{"formula": "perovskite SrTiO3 with 4 Ba for Sr in 8 formula units", "case": "one quasi-random cell, (001) film at +3% biaxial strain, space group Ama2", "xc": "HSE06 on r2SCAN+rVV10 geometries", "remark": "not checked against measurements; for one orientation of the dopants", "calculated band gap [eV]": 3.86}
{"formula": "Zr at the Cu/β-Si3N4 coincidence phase boundary, (111) plane of Cu against (0001) plane of β-Si3N4", "case": "solute replacing the most compressed Cu atom, one per 0.50 nm², 9:1 surface-cell coincidence, 0° rotation, strain on Si3N4 -0.3% and -0.3%", "xc": "r2SCAN", "remark": "not checked against measurements; an idealized interface, with no sites tried inside the Si3N4", "segregation energy from a substitutional site in bulk Cu (negative if bound) [eV]": 0.35}
{"formula": "freestanding HfO2 membrane with (111) faces and 5 cation layers, derived from the centrosymmetric Pbcn polymorph", "case": "Miller indices referred to a 4.9 × 5.7 × 5.2 Å cell, 1 HF adsorbed per 48 Å² surface cell on each side", "xc": "one-shot HSE06 on r2SCAN+rVV10 orbitals and geometries", "remark": "not checked against measurements; sensitive to the arrangement of H; the k-mesh can miss a band edge", "electron affinity (from the bulk band edge, mean of both faces) [eV]": 2.19}
{"formula": "bare Co(0001)", "case": "ordered monolayer of the phosphonic acid C12H27O3P (R-PO(OH)2 → RPO3* + H2, R = dodecyl), 3.81 molecules per nm², 1 per cell", "xc": "BEEF-vdW on rev-vdW-DF2 geometries", "remark": "this kind of calculation missed its lab check; such changes were mostly too negative", "change in work function on coating [eV]": -0.63}